SCAN predicts that Zr2HfS2Se4 [P3m1] (+1.5% biaxial strain in the (0001) plane) has a calculated smallest direct gap of 1.326 eV.
GW (G0W0 from PBE) predicts that SrGa2O4 (strontium gallate) [Pnma] has a calculated smallest direct gap of 4.516 eV.